DFT results

A neutral vacancy on the germanium sublattice (VGe) (site 5 of 5) in Ge5Si7 [Cm] (in the silicon-rich limit, using a cell of 36 atoms) was studied in RPBE (remark: doubtful: it includes the strain energy of another functional's geometry), where its energy of formation equals 2.39 eV. Within r²SCAN, a neutral Hg vacancy in HgZnS2 [P3m1] (36-atom cell) is found to have an average outward relaxation of the first-neighbor shell around the defect of -0.232 angstrom and a greatest distance moved by any host atom of 0.296 angstrom. manganese iridium cobalt germanide (Mn2IrCoGe2) [P-6m2] was studied in PBEsol, where its lattice parameter a equals 4.148 angstrom, its c lattice constant equals 5.170 angstrom, its D_calc equals 10.91 g cm⁻³, its mean nearest-neighbour (NN) spacing equals 2.426 angstrom and its closest atom–atom distance equals 2.395 angstrom. Ag2HgSiTe4(100) [I-42m] (slab thickness = 12.4 Å) was studied in LDA, where its theoretical lowest direct band-gap energy E_dir equals 0.958 eV. the Ir-Ni-Cu-Al compound IrNiCuAl3 [P4mm] was studied in PBE, where its lattice parameter a equals 2.978 angstrom, its c lattice constant equals 8.835 angstrom, its D_calc equals 8.381 g cm⁻³, its mean nearest-neighbour (NN) spacing equals 2.553 angstrom and its closest atom–atom distance equals 2.514 angstrom. SnGe4Si(100) [Imm2] (H-terminated 4.1 Å slab) was studied in PBEsol, where its electron affinity equals 3.39 eV. A neutral vacancy on the lead sublattice (VPb) in tin lead germanide (SnPb2Ge3) [I-4m2] (30-atom host supercell) was studied in PBEsol (remark: doubtful), where its mean density of states in a window of roughly ±0.4 eV centred on EF equals 0.340 states/eV per atom. gallium aluminum nitride (GaAl3N4) [Pm] was studied in PET-OMat-S (machine-learned potential), where its ΔEf equals -1.23 eV/atom.